DFT results

non-crystalline In₂O₃, O atom (bonded to 4 In; 3.22 Å from the defect) at an O vacancy holding two H (charge +2; as one H on metal and a hydroxyl; the missing O was bonded to 3 In; nearest metals In at 2.2 Å, In at 2.3 Å, In at 2.4 Å, In at 3.2 Å and In at 3.2 Å) | r2SCAN meta-GGA (remark: such values missed their lab check; a learned potential made the glass) | quadrupole coupling C_Q of ¹⁷O 1.79 MHz | field-gradient asymmetry η 0.61